Calculated properties

a-In–Ga–Zn–O with cation ratio In:Ga:Zn = 1:2:1, Ga atom (bonded to 4 O at 1.79 to 1.90 Å), defect-free, quenched sample 8 by LAK on r²SCAN geometries (remark: such values missed their lab check; a learned potential made the glass) => quadrupole coupling C_Q of ⁷¹Ga 11.2 MHz
3.12 cat.% Sr-doped tetragonal HfO2 (P42/nmc) with 1.56% compensating plus 3.12% uncompensated vacancies on the O sites, stress-free, one quasi-random Hf31SrO61 cell by r²SCAN (remark: the same calculation in r2SCAN+rVV10 missed its lab check; the tetragonal cell is distorted, and is tetragonal only on average) => energy relative to the polar Pca21 phase 38.3 meV per formula unit
amorphous In-Zn-O with In:Zn = 2:1, H atom (neighbours Zn at 1.64 Å (which has 3 O), Zn at 1.75 Å (3 O); nearest O at 2.64 and 2.84 Å) at two interstitial H from a split H2 (charge 0; as one H on metal and a hydroxyl; the metals nearest to either H are Zn at 1.6 Å, Zn at 1.7 Å, In at 2.6 Å, Zn at 2.6 Å and In at 2.6 Å) by LAK on r²SCAN geometries (remark: such values missed their lab check, which had only other elements; a learned potential made the glass) => quadrupole coupling C_Q of ²H 0.060 MHz, field-gradient asymmetry η 0.39
ML WSe2, one impact of a neutral 25 eV Kr atom, incident along the normal, on a line that passes 0.51 Å from Se at the top and 1.48 Å from W 1.7 Å below the top, slab at 0 K, at the moment of the greatest force on the projectile by RPBE on r²SCAN geometries (remark: not checked against measurements; one trajectory, not a mean) => potential energy (relative to the slab at rest and the projectile far away) 13.34 eV
clean amorphous Al2O3 surface, one impact of a neutral 35 eV Ar atom, incident along the normal, aimed at a point 0.1 Å from the highest atom, which is O, on a line that passes 0.10 Å from O at the top and 1.49 Å from Al 0.5 Å below the top, slab at 0 K, depths below the host's highest atom, negative above it by r²SCAN molecular dynamics (remark: the total energy wasn't well conserved; one trajectory, not a mean; a learned potential made the glass) => gain in potential energy (at 43.5 fs) 13.35 eV, gain in potential energy (at 74.4 fs) 18.30 eV, gain in potential energy (at 156.5 fs) 16.98 eV, gain in potential energy (at 224.1 fs) 13.28 eV, gain in potential energy (at 256.2 fs) 13.98 eV, gain in potential energy (at 321.8 fs) 12.25 eV
LaF3(0001) surface, ligand transfer F* + SiBr(CH3)3 → Br* + SiF(CH3)3, which hands Br to a top La atom (originally bonded to 9 F), 1.33 nm² cell by r²SCAN+rVV10 => Br-La distance at the transition state (a bond that the reaction forms) 3.05 Å, Si-F distance at the transition state (a bond that the reaction forms) 1.92 Å, Si-Br distance at the transition state (a bond that the reaction breaks) 2.55 Å, F-La distance at the transition state (a bond that the reaction breaks, shorter of two) 2.57 Å, F-La distance at the transition state (a bond that the reaction breaks, longer of two) 2.65 Å, lower bound on the transition state's imaginary frequency 87 cm-1
GaN, complex formed by a substitutional arsenic impurity at the nitrogen site and a substitutional zinc impurity at the gallium site, charge -1, atom: As with 3 Ga at 2.24 to 2.25 Å and 1 Zn at 2.26 Å, part of the defect by r²SCAN => Bader charge of As (ground state) -0.94 e
one V atom on suspended single-layer 1H-MoSe2 with a vacancy cluster of one Mo plus its six nearest-neighbour Se atoms by r²SCAN+rVV10 (remark: this method missed its lab check; includes a lasting relaxation of the sheet; the empty opening is metastable) => binding energy (at its deepest site, against the free atom, positive if bound) 6.79 eV, energy relative to bulk V (at its deepest site) -1.88 eV, energy relative to an adatom on the pristine sheet (at its deepest site) -4.81 eV
aqueous equilibrium [Cd(C6H5O7)(H2O)5]⁻ ⇌ [Cd(C6H5O7)(OH)(H2O)2]²⁻ + 2 H2O + H⁺, ligand, in any protonation state: citrate by PBE0-D3(BJ)/SMD//B3LYP-D4 with 12 explicit outer waters (remark: the same calculation in ωB97M-V/SMD missed its lab check; the method's mean absolute error on like measurements is 2.2 log units) => pKa at 25 °C 7.7
a regular Si-O bond near the interface of SiO2 on relaxed Si0.25Ge0.75(001), 0.4 Å into the Si0.25Ge0.75 from interface 1, total charge 0, reaction: Si-O + H2 → Si-H + H-O by HISS (remark: one path at one site in one model; not checked against measurements) => forward barrier 2.35 eV
ZnO, substitutional phosphorus impurity at the oxygen site, net spin 0 μB at charge +7 and 1 μB at charge +6 by DD-r²SCAN (remark: it has rearranged away from the named sites; the same atoms are lower as another defect; an unsure charge correction) => transition level above valence band (+7/+6) 0.86 eV, transition level below conduction band (+7/+6) 2.49 eV
thermal ALD of CuAl on Al/Cu-terminated η2-CuAl(001) (axes b < c < a) from [CuCl]3, then Al(CH3)2Cl, then H2, doses: 10 Pa for 2 s then 100 Pa for 10 s then 100 Pa for 10 s, with 5 s purges by a mean-field microkinetic model on rev-vdW-DF2 (worse than guessing on published processes) (remark: this model missed its lab check; growth may be false or begin too cold, as the functionals may put it too far downhill; growth from the precursor alone may be false; saturation is unsure, as dense layers rebuild the surface; self-limited growth, off the film's composition, with solid C favoured; not yet steady) => net Al growth per cycle (200 °C) 0.00 atoms/nm², net Cu growth per cycle (200 °C) 2.6 atoms/nm²
AlN, substitutional tantalum impurity at the aluminum site, charge 0, spin 1, about C3v symmetry, nucleus: Al with 4 N at 1.86 to 1.90 Å, 3.19 Å from the atom with the most spin, mean of 6 alike by r²SCAN on HSE06 geometries (remark: the isotropic part lacks core polarization) => isotropic ²⁷Al hyperfine coupling a 11.5 MHz, axial ²⁷Al hyperfine coupling b (A∥ = a + 2b) 0.81 MHz
6-layer stack of BN in Ab Ca Bc Ca Ab Bc stacking, sites lettered from the bottom, anions in capitals by LDA (remark: not checked against measurements) => spacing between the facing atomic planes of layers 1 and 2 (from the bottom) 3.228 Å, spacing between the facing atomic planes of layers 2 and 3 (from the bottom) 3.229 Å, spacing between the facing atomic planes of layers 3 and 4 (from the bottom) 3.229 Å, spacing between the facing atomic planes of layers 4 and 5 (from the bottom) 3.233 Å, spacing between the facing atomic planes of layers 5 and 6 (from the bottom) 3.228 Å
reaction Cu(hfac)(vtms)* → Cu(vtms)* + hfac* on Al-terminated θ-CuAl2(001) precovered with 1.6 hfac per nm², 1.83 nm² cell, hfac: hexafluoroacetylacetonate, vtms: vinyltrimethylsilane, SiC5H12 by harmonic transition-state theory on RPBE//rev-vdW-DF2 (remark: the layer rearranges into a higher form than its reference, and a lower one may exist; may be too fast, as any rise to the separated fragments isn't counted) => log10 of the reaction probability per collision from the gas (300 °C, if the layer doesn't block it) -19.0
bare Ru(0001), band of the C-C stretch of CH bonded to two C and Ru (mixed with the C-C stretch of CH bonded to two C; the lower in wavenumber of 2 such; one mode per cell) at the reacting site before the step C5H5* + H* → CpH (earlier: CpH dissociates at a bond to H), 1.0 nm² cell by rev-vdW-DF2 (remark: not checked against measurements) => infrared intensity (per cell, field normal to the surface) 1.9 km/mol
reaction Ti(N(CH3)2)3Cp(g) + 4 SiH2I2(g) → TiSi2(s) + CpH(g) + 2 SiI4(g) + 3 CH3NCH2(g) + 5 H2(g) by ωB97M(2) with measured sublimation enthalpies and rev-vdW-DF2's formation energy of the solid (remark: the same calculation in ωB97M-V missed its lab check) => reaction enthalpy at 298 K 3.40 eV
the reaction CH3OH* → CH3* + OH* on Ir(111) precovered with 9.7 O per nm², 1.03 nm² cell by r²SCAN+rVV10//rev-vdW-DF2 (remark: not checked against measurements; the layer rearranges into a higher form than its reference, and a lower one may exist; the search may have missed a lower arrangement of the layer) => reaction energy (each species adsorbed separately) 0.65 eV
model 2 of the SiO2/Si(111) interface, O atom (bonded to 1 Si at 1.55 Å; 0.0 Å from the defect's centre; 0.8 Å into the amorphous SiO2 from the interface) at an O dangling bond (backed by one Si) (charge -1; 0.8 Å into the amorphous SiO2 from the interface) in a stack by PBEsol ΔSCF on HSE06 geometries (remark: atoms' shifts narrowly missed their lab check; one small model of the interface) => core-level O 1s binding-energy shift (relative to the mean line inside the amorphous SiO2 without the defect) -5.15 eV, initial-state part of the O 1s shift (relative to the mean line inside the amorphous SiO2 without the defect) -3.08 eV, final-state (screening) part of the O 1s shift (relative to the mean line inside the amorphous SiO2 without the defect) -2.07 eV
amorphous In-Ga oxide (In:Ga = 1:5), O atom (bonded to 4 Ga; 3.86 Å from the defect) at interstitial H (charge -1; as a hydroxyl; nearest metals Ga at 2.2 Å, In at 2.6 Å, Ga at 2.8 Å, Ga at 2.8 Å and Ga at 3.1 Å) by r²SCAN (remark: such values missed their lab check; a learned potential made the glass; metals trap two of the electrons, and in HSE06 such forms are almost never as stable as charge +1; includes a lasting rearrangement of the glass) => quadrupole coupling C_Q of ¹⁷O -2.43 MHz, field-gradient asymmetry η 0.81
ZrHfO4 (#7), complex formed by a substitutional titanium impurity at the hafnium site and an interstitial hydrogen atom, polar orthorhombic phase, Hf and Zr in alternate (001) planes, charge 0, spin 1/2, about C1 symmetry, nucleus: H with 1 O at 0.97 Å, 1 Ti at 2.30 Å and 1 Zr at 2.44 Å, part of the defect, 2.3 Å from the atom with the most spin by PBEsol on HSE06 geometries => isotropic ¹H hyperfine coupling a 4.04 MHz, axial ¹H hyperfine coupling b (A∥ = a + 2b) 6.36 MHz, net spin on the atom (in its Voronoi cell) 0.013 electrons
a-In–Ga–Zn–O with cation ratio In:Ga:Zn = 1:4:1, Ga atom (bonded to 4 O; 2.78 Å from the defect) at interstitial H (charge -1; as H on metal; nearest metals In at 1.7 Å, Ga at 2.6 Å, In at 2.7 Å, Ga at 2.8 Å and Zn at 2.8 Å) by LAK on r²SCAN geometries (remark: such values missed their lab check; a learned potential made the glass; usually not the lowest form at this charge) => quadrupole coupling C_Q of ⁷¹Ga 21.6 MHz
α-cristobalite SiO2(101) at a hydroxyl coverage of 4.9 nm⁻² (one OH per silanol Si), reaction O-Si(OMe)3* + H2O → O-Si(OH)(OMe)2* + MeOH (co-reactant's ligand exchange; following O-H* + Si(OMe)4 → O-Si(OMe)3* + MeOH; the grafted Si is bonded to one O of the surface), 1.63 nm² cell by rev-vdW-DF2//r²SCAN+rVV10 (remark: r2SCAN+rVV10 missed its lab check on barriers; a higher saddle may lie on the way) => activation barrier (from the adsorbed state) 1.14 eV, transition-state energy (relative to the separated reactants) 0.43 eV, reverse barrier (from the adsorbed products) 0.84 eV
bond scission Si3H8* → SiH3SiH2SiH2* + H* on Ru/Si-terminated CsCl-structure RuSi(110) bearing 2.1 coadsorbed trimethylenemethane per nm², 0.97 nm² cell, tmm: trimethylenemethane by optB88-vdW//rev-vdW-DF2 (remark: the same calculation in rev-vdW-DF2 missed its lab check on clean surfaces' barriers; the surface itself rearranges; an adsorbate has partly split) => reverse activation barrier from the separately adsorbed products 1.45 eV